Simulation summary

According to RPBE, a Ge dangling bond backed by two O and one Ge near the GeO2/Ge(001) interface (model 2) (1.1 Å into the amorphous GeO2 from interface 1, total charge 0, reaction: Ge-H + HF → Ge-F + H2) (remark: one path at one site in one model; not checked against measurements) has a barrier for the forward reaction of 1.62 eV, a back-reaction barrier, Eb,rev of 1.20 eV and a reaction energy, ΔE of 0.42 eV.
At the HISS level, a Si DB (back bonds: 2 Ge, 1 O) near the HfO2/SiO2/Si0.75Ge0.25(001) interface (Si0.75Ge0.25 pseudomorphic to Si) (0.4 Å into the Si0.75Ge0.25 from interface 4, the lower (001) face of Si0.75Ge0.25 against SiO2, total charge 0, reaction: Si-F → bare Si + F in a nearby bond) (remark: one path at one site in one model; the bonds that change differ from those named; not checked against measurements) shows a barrier for the forward reaction of 2.79 eV, a back-reaction barrier, Eb,rev of 0.74 eV and a reaction energy, ΔE of 2.04 eV.
According to optB88-vdW//rev-vdW-DF2, HI adsorbed on Ru/Si-terminated CsCl-type RuSi(110) precovered with 5.1 I per nm² (0.97 nm² cell) (remark: the same calculation in rev-vdW-DF2 missed its lab check on clean surfaces) has a chemisorption or physisorption energy (negative if bound) of -0.53 eV and an adsorption energy penalty vs. the clean surface (positive = weaker binding) of 0.02 eV.
According to ωB97M-V/SMD//B3LYP-D4, the aqueous oxidation of the Ge-H bond of Ge(GeH3)(SiH3)2-H (a cluster model of SiGe) by H2O2 (3 further explicit waters, etchant at 1 mol/L, one-step oxidation) (remark: this method missed its lab check) has an electronic energy of the reactant complex relative to the isolated reactants of -23.9 kJ/mol and an electronic energy ΔE of the product complex referenced to the free reactants of -386.1 kJ/mol.
At the rev-vdW-DF2 level, solid Mn(C10H27Si3)(C9H21Si2) (C10H27Si3 has SMILES C[Si](C)(C)[C-]([Si](C)(C)C)[Si](C)(C)C, C9H21Si2 has SMILES C[Si](C)(C)C=C[CH-][Si](C)(C)C) (molecular crystal, space group P-1, 2 formula units per primitive cell) (remark: this method missed its lab check on differences between like compounds; probably too high, as the crystal has no thermal expansion or disorder) shows a Δ_subS at 298 K and 1 bar of 253 J/(mol K).
At the DLPNO-CCSD(T)/CBS//B3LYP-D4 plus ωB97M-V/SMD solvation level, HF2⁻-mediated Si–O bond scission in the SiO2 model cluster Si(OSiH3)F2-OSiH3 in water (no further explicit waters, etchant at 1 mol/L, associative path) (remark: this method missed its lab check; with so few waters the separated reactants lie too high, so the etchant seems too reactive) shows a Gibbs free energy of the reactant complex relative to the separated reactants at 25 °C of 12.9 kJ/mol, an activation free energy from the separated reactants to the first transition state (Si–F bond formation) at 25 °C of 14.0 kJ/mol, a G(first intermediate, adduct) − G(separated reactants) at 25 °C of -12.0 kJ/mol, a G(TS2) − G(separated reactants) for the Si–F bond-forming and H-transfer step at 25 °C of 65.3 kJ/mol, a G(INT2, adduct) − G(separated reactants) at 25 °C of -3.0 kJ/mol and a Gibbs energy ΔG at 25 °C of the third intermediate (an adduct) referenced to infinitely separated reactants of -8.0 kJ/mol.
At the HSE06 (partly with r2SCAN force constants) + T-matrix and Boltzmann transport level, Pt replacing Ga (PtGa) in indium gallium zinc oxide (ZnInGaO4) in R3m, #160 (ordered model, neutral, 1 unpaired electron, 1e20 defects/cm³) (remark: the same calculation in r2SCAN missed its lab check; leaves out scattering by the defect's spin or reorientation; the real, disordered material conducts heat much less well) shows a mean phonon-defect scattering rate at 0.5 THz (mass perturbation only) of 0.019 ns⁻¹, a mean phonon-defect scattering rate at 1 THz (mass perturbation only) of 0.34 ns⁻¹, a mean phonon-defect scattering rate at 1.5 THz (mass perturbation only) of 2.4 ns⁻¹, a mean phonon-defect scattering rate at 2 THz (mass perturbation only) of 8.5 ns⁻¹, a mean phonon-defect scattering rate at 3 THz (mass perturbation only) of 17 ns⁻¹ and a mean phonon-defect scattering rate at 4 THz (mass perturbation only) of 45 ns⁻¹.
At the ωB97M-V/C-PCM//B3LYP-D4 level, HF2⁻-mediated Si–O bond scission in the SiO2 model cluster SiF3-OSi(OH)3 in water (2 further explicit waters, etchant at 1 mol/L, associative path) (remark: this method missed its lab check) shows a free energy of the product complex with respect to the isolated reactants at 25 °C of -47.3 kJ/mol.
At the rev-vdW-DF2 level, the dissociation of adsorbed CoCl2 into adsorbed CoCl and Cl on CH3-precovered Co/Si-terminated CoSi(100) (6.8 CH3/nm²) (1.17 nm² cell) (remark: this method missed its lab check on clean surfaces' barriers; the barrier may be too high, as the path starts above the reactants' lowest state; the layer rearranges into a higher form than its reference, and a lower one may exist) shows an apparent activation energy relative to the gas-phase reactant of -1.98 eV and an ETS(covered) − ETS(clean), both relative to the gas phase of 1.35 eV.
At the HSE06 on r2SCAN geometries level, an O atom (neighbours Zn at 1.97 Å (which has 4 O), Zn at 2.03 Å (4 O), Zn at 2.03 Å (4 O), Zn at 2.12 Å (4 O); 2.58 Å from the defect) at interstitial H (charge -1; as H on metal; nearest metals Zn at 1.5 Å, Zn at 2.0 Å, Zn at 2.7 Å, Zn at 2.8 Å and Zn at 3.0 Å) in amorphous Ga-Zn oxide (Ga:Zn = 1:5) (remark: such values missed their lab check; a learned potential made the glass; usually not the lowest form at this charge) shows an electric quadrupole coupling constant C_Q of the O-17 nucleus of 4.66 MHz and a quadrupolar asymmetry of 0.27.
At the r2SCAN+rVV10 level, ZrO2 (polar orthorhombic Pca2₁) doped with Sc on 12.5% of the cation sublattice and charge-balanced by vacancies on 3.12% of O sites ((001) film at 0% biaxial strain, one quasi-random Zr28Sc4O62 cell, single domain, axis 1 the long one and 3 along the polarization as counted from fluorite) (remark: not checked against measurements; functionals disagree widely) shows a piezoelectric tensor component e33 of -0.34 C m⁻².
According to optB88-vdW//rev-vdW-DF2, the decomposition of WOF4* to WOF3* + F* over silicon-terminated tetragonal WSi2(112) with preadsorbed hydrogen (7.2 atoms/nm²) (1.24 nm² cell) (remark: the same calculation in rev-vdW-DF2 missed its lab check on clean surfaces' barriers; the barrier may be too high, as the path starts above the reactants' lowest state; the layer rearranges into a higher form than its reference, and a lower one may exist; any barrier to entering the layer is left out) has an apparent activation energy relative to the gas-phase reactant of 0.06 eV.